HSE06 predicts that As on Si's site next to Cl on C's site in 4H-SiC [P63mc] (in its lowest form at each charge) (remark: not checked against measurements) has a relaxation volume for q = +2, EF at the VBM of 14.7 Å3, a ΔV_rel (q = +2, EF = EC) of 15.5 Å3, a gradient of formation energy against tensile biaxial strain, (001) plane, charge +2, p-type limit (EF at VBM) of -467 meV/%, a strain derivative of the defect formation energy for uniaxial stress along [100] (tensile strain positive), charge state +2, EF at the VBM, minimum over defect orientations of -194 meV/% and a formation energy change per unit tensile strain under [100] uniaxial stress, highest value over orientations, q = +2, EF at the valence band maximum of -165 meV/%.